RbGaSnTe3 in #63 by r²SCAN+rVV10 → mean Bader basin volume (Rb) 29.6 Å³, mean Bader basin volume (Ga) 18.0 Å³, mean Bader basin volume (Sn) 24.2 Å³, mean Bader basin volume (Te) 45.7 Å³
Fr2TlCuBr6 in Fm-3m by r²SCAN+rVV10 → mean Bader basin volume (Fr) 40.8 Å³, mean Bader basin volume (Tl) 21.7 Å³, mean Bader basin volume (Cu) 12.0 Å³, mean Bader basin volume (Br) 34.4 Å³
CsHg2Cl5 in P21/m by r²SCAN+rVV10 → mean Bader basin volume (Cs) 37.0 Å³, mean Bader basin volume (Hg) 22.3 Å³, mean Bader basin volume (Cl) 30.0 Å³
InSbO4 in I41md by r2SCAN → mean Bader basin volume (In) 11.4 Å³, mean Bader basin volume (Sb) 9.3 Å³, mean Bader basin volume (O) 13.2 Å³
Hf2Ni2Ir in #127 by r2SCAN → mean Bader basin volume (Hf) 12.5 Å³, mean Bader basin volume (Ni) 14.2 Å³, mean Bader basin volume (Ir) 22.2 Å³
Y2ScNi in #62 by r2SCAN → mean Bader basin volume (Y) 21.2 Å³, mean Bader basin volume (Sc) 17.6 Å³, mean Bader basin volume (Ni) 34.2 Å³
Sr6Sn2O in P21/c by r2SCAN → mean Bader basin volume (Sr) 23.1 Å³, mean Bader basin volume (Sn) 63.2 Å³, mean Bader basin volume (O) 17.5 Å³
CaInCr2O8 in #119 by r²SCAN+U → mean Bader basin volume (Ca) 10.9 Å³, mean Bader basin volume (In) 11.9 Å³, mean Bader basin volume (Cr) 7.2 Å³, mean Bader basin volume (O) 14.7 Å³
Sr3Al4 in #63 by r2SCAN → mean Bader basin volume (Sr) 22.6 Å³, mean Bader basin volume (Al) 34.1 Å³
In3AsSe3 in #31 by r²SCAN+rVV10 → mean Bader basin volume (In) 21.8 Å³, mean Bader basin volume (As) 31.9 Å³, mean Bader basin volume (Se) 35.6 Å³
C22H22CuN8O4 in P-1 by r²SCAN+rVV10 → mean Bader basin volume (Cu) 11.3 Å³, mean Bader basin volume (C) 9.1 Å³, mean Bader basin volume (O) 13.7 Å³, mean Bader basin volume (N) 13.8 Å³, mean Bader basin volume (H) 6.3 Å³
CaZn2 in #74 by r2SCAN → mean Bader basin volume (Ca) 14.7 Å³, mean Bader basin volume (Zn) 23.6 Å³
Bi3AlSe6 in #36 by r²SCAN+rVV10 → mean Bader basin volume (Bi) 23.9 Å³, mean Bader basin volume (Al) 6.5 Å³, mean Bader basin volume (Se) 33.1 Å³
TiTa2Nb3 in #12 by r2SCAN → mean Bader basin volume (Ti) 11.8 Å³, mean Bader basin volume (Ta) 20.3 Å³, mean Bader basin volume (Nb) 18.2 Å³
K3TaI2Cl6 in #12 by r²SCAN+rVV10 → mean Bader basin volume (K) 23.3 Å³, mean Bader basin volume (Ta) 10.7 Å³, mean Bader basin volume (I) 60.9 Å³, mean Bader basin volume (Cl) 31.6 Å³
Ru2AlP in #123 by r2SCAN → mean Bader basin volume (Ru) 17.0 Å³, mean Bader basin volume (Al) 5.0 Å³, mean Bader basin volume (P) 11.8 Å³
Y11Fe4Ga9 in #65 by r2SCAN → mean Bader basin volume (Y) 16.9 Å³, mean Bader basin volume (Fe) 20.3 Å³, mean Bader basin volume (Ga) 27.3 Å³
K2TcF6 in #164 by r2SCAN → mean Bader basin volume (K) 18.4 Å³, mean Bader basin volume (Tc) 10.4 Å³, mean Bader basin volume (F) 14.3 Å³
V3Cr3Si2 in #155 by r2SCAN → mean Bader basin volume (V) 10.0 Å³, mean Bader basin volume (Cr) 11.4 Å³, mean Bader basin volume (Si) 15.6 Å³
La5Sb2As2 in #64 by r²SCAN+rVV10 → mean Bader basin volume (La) 24.9 Å³, mean Bader basin volume (Sb) 43.4 Å³, mean Bader basin volume (As) 32.4 Å³
SrRh2GaSi in P4/nmm by r2SCAN → mean Bader basin volume (Sr) 16.8 Å³, mean Bader basin volume (Rh) 21.6 Å³, mean Bader basin volume (Ga) 15.7 Å³, mean Bader basin volume (Si) 14.4 Å³
HfNbIr6 in #123 by r2SCAN → mean Bader basin volume (Hf) 10.8 Å³, mean Bader basin volume (Nb) 11.0 Å³, mean Bader basin volume (Ir) 16.4 Å³
C7H8AgN5O3 in #2 by r²SCAN+rVV10 → mean Bader basin volume (Ag) 19.4 Å³, mean Bader basin volume (C) 8.5 Å³, mean Bader basin volume (O) 14.8 Å³, mean Bader basin volume (N) 11.1 Å³, mean Bader basin volume (H) 5.5 Å³
Ba2CuAu6Ge in #166 by r2SCAN → mean Bader basin volume (Ba) 27.4 Å³, mean Bader basin volume (Cu) 13.1 Å³, mean Bader basin volume (Au) 26.4 Å³, mean Bader basin volume (Ge) 14.6 Å³
KMnIn2Cl5 in #36 by r²SCAN+U+rVV10 → mean Bader basin volume (K) 20.4 Å³, mean Bader basin volume (Mn) 12.9 Å³, mean Bader basin volume (In) 29.9 Å³, mean Bader basin volume (Cl) 31.4 Å³
Cs2NaFe(CN)6 in #14 by r2SCAN → mean Bader basin volume (Cs) 40.3 Å³, mean Bader basin volume (Na) 8.6 Å³, mean Bader basin volume (Fe) 7.8 Å³, mean Bader basin volume (C) 11.1 Å³, mean Bader basin volume (N) 23.9 Å³
MgSeO3·6H2O in #146 by r²SCAN+rVV10 → mean Bader basin volume (Mg) 4.7 Å³, mean Bader basin volume (H) 1.6 Å³, mean Bader basin volume (Se) 17.1 Å³, mean Bader basin volume (O) 17.4 Å³
C4H3BF2LiNO4 in #62 by r²SCAN+rVV10 → mean Bader basin volume (Li) 3.2 Å³, mean Bader basin volume (B) 1.1 Å³, mean Bader basin volume (C) 7.1 Å³, mean Bader basin volume (O) 16.6 Å³, mean Bader basin volume (N) 21.0 Å³, mean Bader basin volume (H) 6.0 Å³
PbZr3O7 in #11 by r2SCAN → mean Bader basin volume (Pb) 23.7 Å³, mean Bader basin volume (Zr) 10.5 Å³, mean Bader basin volume (O) 15.4 Å³
Ca6CrN5 in #193 by r2SCAN → mean Bader basin volume (Ca) 13.7 Å³, mean Bader basin volume (Cr) 19.9 Å³, mean Bader basin volume (N) 20.6 Å³
Ca2Mn2Si2C in #139 by r²SCAN+rVV10 → mean Bader basin volume (Ca) 14.4 Å³, mean Bader basin volume (Mn) 11.0 Å³, mean Bader basin volume (Si) 29.4 Å³, mean Bader basin volume (C) 11.9 Å³
LiInNpCl6 in #163 by r²SCAN+U → mean Bader basin volume (Li) 3.8 Å³, mean Bader basin volume (In) 32.5 Å³, mean Bader basin volume (Np) 18.5 Å³, mean Bader basin volume (Cl) 34.4 Å³